Ti2SO (space group Imm2, No. 44), uniaxially strained by -2% along [100] | MACE-MPA-0 (machine-learned potential) | ΔE vs. the undeformed cell 3.776 meV/atom | uniaxial stress (+ tensile, − compressive) -4.461 GPa
ordered AlP0.2As0.8 (space group I-4, No. 82), (001)-plane biaxial strain: -3% | GFN1-xTB (tight binding) | ΔE vs. the undeformed cell 11.19 meV/atom | mean in-plane stress σ_∥ (positive = tensile) -2.905 GPa